Calculated properties

r²SCAN gives Y2AgAl3 (space group Cm) a calculated density of 4.76 g/cm³, a decomposition energy ΔEd (compound minus competing phases) of 21 meV per atom, a cohesive energy of 4.16 eV per atom and a DOS at EF of 0.47 per eV per atom.
r²SCAN predicts that sperrylite (platinum diarsenide) has a calculated minimum direct band gap of 1.12 eV.
r2SCAN+rVV10 gives the bismuth copper selenium oxide (102) surface (space group P4/nmm) an ionisation energy of 4.1 eV.
r2SCAN+rVV10 gives Ba2MgAl7 (space group P-4m2) a magnetic moment per atom of 0.0 μB per atom.
r²SCAN predicts that MnPt7 (space group Fm-3m) has a ΔEf of -0.3 eV per atom.
r²SCAN predicts that the (100) surface of CaMgGeO4 (space group Pnma) has an ionisation energy of 4.1 eV.
r²SCAN gives MgSnF6 (space group Fm-3m) a calculated density of 3.49 g/cm³ and a cohesive energy of 4.44 eV per atom.
r2SCAN+rVV10 predicts that Sc4NiTe (space group Pnma) has a V/N of 21 Å³ per atom.
r2SCAN+rVV10 predicts that Lu3Pd2Ga9 (space group Immm) has a V/N of 17 Å³ per atom.
r²SCAN gives the (312) surface of SrCu9Si2 (space group I41/amd) a γ_surf of 1.4 J m⁻².
r²SCAN gives the β-silver aluminum oxide (210) surface (remark: may be polar) a γ_surf of 1.3 J m⁻².
r²SCAN gives CrSnO2 (space group R-3m) a calculated density of 6.35 g/cm³, a decomposition energy ΔEd (compound minus competing phases) of 105 meV per atom, a cohesive energy of 4.88 eV per atom and a DOS at EF of 0.09 per eV per atom.